According to optB88-vdW//r2SCAN+rVV10, the reaction [C6H5N]H* + SiH3(NSi2H6) → [C6H5N]SiH3* + disilazane at a full inhibitor layer of aniline (bound by aniline → C6H6N* + ½ H2; 2.7 per nm²) on W (110), bare (cell footprint 1.48 nm²) (remark: not checked against measurements; from a constrained structure, not a true saddle) has a transition-state level, with the zero of energy at the separated reactants of -0.11 eV and an activation barrier from the adsorbed state of 0.67 eV. According to rev-vdW-DF2//r2SCAN+rVV10, the reaction Hf(NMe2)4 → Hf(NMe2)3* + NMe2* (Hf(NMe2)4 = tetrakis(dimethylamido)hafnium) at a full inhibitor layer of 1-hexene (bound by BuCHCH2 → C6H11* + ½ H2; 4.4 per nm²) on Ru (0001), bare (cell footprint 1.57 nm²) (remark: not checked against measurements; from a constrained structure, not a true saddle) has a transition-state level, with the zero of energy at the separated reactants of 4.17 eV, an activation barrier from the adsorbed state of 4.75 eV and a change in transition-state energy due to the inhibitor (inhibited − uninhibited, most favorable site on each) of 6.73 eV. At the optB88-vdW//r2SCAN+rVV10 level, the reaction [C5HF6O2]* + Mo(CO)6 → [C5HF6O2]Mo(CO)5* + CO at a full inhibitor layer of hexafluoroacetylacetone (enol) (bound by Hhfac → C5HO2F6* + ½ H2; 2.8 per nm²) on bare TiN(100) (1.78 nm² cell) (remark: not checked against measurements; from a constrained structure, not a true saddle) shows a transition-state level, with the zero of energy at the separated reactants of 4.51 eV. At the ωB97M-V//r2SCAN+rVV10 level, the reaction O-H* + Hf(NMe2)4 → O-Hf(NMe2)3* + HNMe2 (Hf(NMe2)4 = tetrakis(dimethylamido)hafnium) at a full inhibitor layer of dichlorodimethylsilane (bound by SiMe2Cl2 + H* → SiC2H6Cl* + HCl; 3.3 per nm²), less one molecule per cell, on amorphous HfO2 with 6.7 OH per nm² (1.19 nm² cell) (remark: not checked against measurements; one patch of a glass that a learned potential made; the top may be a constrained point on the way into the layer) shows a transition-state level, with the zero of energy at the separated reactants of -0.54 eV, an activation barrier from the adsorbed state of 0.34 eV and a change in transition-state energy due to the inhibitor (inhibited − uninhibited, most favorable site on each) of 1.59 eV. At the HSE06-D3(BJ)//r2SCAN+rVV10 level, the reaction [C6H5N]H* + Ru(EtCp)2 → [C6H5N]Ru(EtCp)* + EtCpH (Ru(EtCp)2 = bis(ethylcyclopentadienyl)ruthenium) at a full inhibitor layer of aniline (bound by aniline + OH* → C6H6N* + H2O; 2.7 per nm²), less one molecule per cell, on amorphous MoO3 with 4.1 OH per nm² (a model of molybdenum's native oxide) (1.46 nm² cell) (remark: not checked against measurements; one patch of a glass that a learned potential made) shows a transition-state level, with the zero of energy at the separated reactants of 1.64 eV, an activation barrier from the adsorbed state of 2.74 eV and an E(adsorbed products) − E(separated reactants) of 0.62 eV. At the optB88-vdW//r2SCAN+rVV10 level, the reaction Ru(EtCp)2 → C14H17Ru* + H* (by C-H scission; Ru(EtCp)2 = bis(ethylcyclopentadienyl)ruthenium) at a full inhibitor layer of acetic acid (bound by AcOH + OH* → C2H3O2* + H2O; 3.8 per nm²) on disordered RuO2 layer on Ru(0001), with 3.8 OH per nm² (a model of ruthenium's native oxide) (1.57 nm² cell) (remark: not checked against measurements; an unconfirmed saddle; its electronic state is in doubt; one patch of a glass that a learned potential made) shows a transition-state level, with the zero of energy at the separated reactants of 0.59 eV, an activation barrier from the adsorbed state of 1.96 eV and a change in transition-state energy due to the inhibitor (inhibited − uninhibited, most favorable site on each) of 1.12 eV. According to HSE06-D3(BJ)//r2SCAN+rVV10, the reaction O-H* + InMe3 → O-InMe2* + CH4 (InMe3 = trimethylindium) at a full inhibitor layer of (dimethylamino)trimethylsilane (bound by SiMe3(NMe2) + H* → SiC3H9* + C2H7N; 2.7 per nm²), less one molecule per cell, on a-Al2O3 with a surface OH coverage of 7.2 per nm² (cell footprint 1.11 nm²) (remark: not checked against measurements; one patch of a glass that a learned potential made; the slab has a lower form) has a transition-state level, with the zero of energy at the separated reactants of -0.46 eV, an activation barrier from the adsorbed state of 0.89 eV, a change in transition-state energy due to the inhibitor (inhibited − uninhibited, most favorable site on each) of 0.37 eV, an E(adsorbed products) − E(separated reactants) of -2.40 eV and an overall reaction energy, separated reactants to separated products of -2.08 eV. At the rev-vdW-DF2//r2SCAN+rVV10 level, the reaction Hf(NMe2)4 → C8H23HfN4* + H* (by C-H scission; Hf(NMe2)4 = tetrakis(dimethylamido)hafnium) at a full inhibitor layer of pyridine (bound by pyridine → C5H4N* + ½ H2; 4.2 per nm²), less one molecule per cell, on Pt (111), bare (cell footprint 1.67 nm²) (remark: not checked against measurements) shows a transition-state level, with the zero of energy at the separated reactants of 0.31 eV, an activation barrier from the adsorbed state of 0.98 eV, a change in transition-state energy due to the inhibitor (inhibited − uninhibited, most favorable site on each) of 3.08 eV and an E(adsorbed products) − E(separated reactants) of -0.37 eV.